Calculated properties

compound & space group & method & m*_DOS (electrons) [m0] & effective density of states in the conduction band at 300 K [per cm³] & energy separation to the next conduction band of the same spin [eV] & hole effective mass m_h* [m0] & valence band DOS mass [m0] & 300 K effective density of valence-band states N_V [per cm³] \\
\hline
Os2NBr8 & P-1, No. 2 & r2SCAN+rVV10 & 5.8 & 3.5e+20 & 0.21 & 2.4 & 3.2 & 1.4e+20 \\